Formula & Symmetry & Theory & Elastic shear modulus [GPa] & Tensile modulus [GPa] \\
\hline
Ba4Bi3 & #220 & r2SCAN+rVV10 & 14 & 36 \\
ScTiNi2Sn2 & #160 & r2SCAN & 57 & 147 \\
Sr2CuAl7 & P4mm & r2SCAN+rVV10 & 45 & 109 \\
CaAuIn & #62 & r2SCAN+rVV10 & 25 & 68 \\